Calculated properties

* SnGe7 (Pm), P substituting for Ge (site 14 of 14), 7.14% P: DFT-r2SCAN density of states within about 0.4 eV of the Fermi level 0.180 states/eV per atom
* In5ZnRh2 (P42/m), (001) facet, 10.7 Å thin film: DFT-r2SCAN work function 4.36 eV
* CsAuTe (Pmma), (001) surface, 21.8 Å film: DFT-r2SCAN surface energy 0.10 J/m2
* Sn2IrRhBa (I-4m2), Sr substituting for Ba, 1 out of 5: DFT-HSE06 density of states within about 0.4 eV of the Fermi level 0.288 states/eV per atom
* Pt3Fe (P4/mmm), Zn substituting for Fe, 1 out of 8: DFT-PBEsol density of states within about 0.4 eV of the Fermi level 0.879 states/eV per atom, spin polarisation near the Fermi level -2.73 %, net spin moment of the cell 4.338 μB, largest spin moment on one atom 3.313 μB
* Sc3AsS (P21/m): DFT-PBEsol energy of formation -1.41 eV/atom
* BeZnCd2SeTe3 (Cm): DFT-PBEsol (remark: doubtful) static permittivity 11.1
* KN2O2SF5 (P21/m), P substituting for O (2-fold site), 1 in 8: r2SCAN+D3(BJ) lattice constant a 5.301 Å, lattice constant b 5.527 Å, lattice constant c 10.48 Å, mean distance from the doped site to its nearest neighbour 1.700 Å, change in volume per atom 6.480 %
* cubic perovskite BaMoO3 (Pm-3m), Mn substituting for Mo, 1 in 8: DFT-HSE06 net spin moment of the cell 10.67 μB, largest spin moment on one atom 4.531 μB
* NiMgO3 (R-3): DFT-r2SCAN (remark: doubtful) mean electron mass 4.14 m_e
* YRhZn (P-62m), (10-10) surface, 12.2 Å film: r2SCAN+rVV10 work function 3.16 eV
* RuTaO4 (I41md), (110) facet, 9.6 Å thin film: DFT-HSE06 electron affinity 6.15 eV
* FeNbP (Pnma), (010) facet, 7.1 Å thin film: DFT-r2SCAN (remark: doubtful) work function 4.34 eV
* O1-nickel dioxide, Co substituting for Ni, 1 out of 18: r2SCAN+D3(BJ) substitution energy -0.41 eV
* ordered Sn0.4375Si0.5625 (Cm), neutral Sn monovacancy (site 5 of 7), 48-atom simulation cell, Si-rich chemical potentials: DFT (LDA) (remark: doubtful: it includes the strain energy of another functional's geometry) defect formation energy 1.14 eV
* Sb4Sc3BiSe6Te6 (Pm): r2SCAN+D3(BJ) mean distance from Sc to its 6 nearest neighbours 2.818 Å, mean distance from Bi to its 6 nearest neighbours 2.935 Å